First-principles data

The (101) face of Co₂RhSc₃ (space group P4/mmm, no. 123) (11.8 Å film) was studied in N12 (remark: doubtful: it includes the strain energy of another functional's geometry), where its specific surface energy equals 2.26 J/m2.

Within mBEEF, the (0001) surface of Pu2TaRh9 (space group P-3m1) (6.8 Å film) (remark: doubtful: it includes the strain energy of another functional's geometry) is found to have a specific surface energy of 1.79 J/m2.

Within TM, the (100) face of Bi₃Sr₄Ba₂O₂ (space group I4/mmm, no. 139) (7.6 Å film) (remark: doubtful: it includes the strain energy of another functional's geometry) is found to have a specific surface energy of 0.69 J/m2.

The (110) face of AlHfC₂ (space group P4/mmm, no. 123) (6.8 Å film) was studied in HSE06 (remark: doubtful: it includes the strain energy of another functional's geometry), where its specific surface energy equals 1.34 J/m2.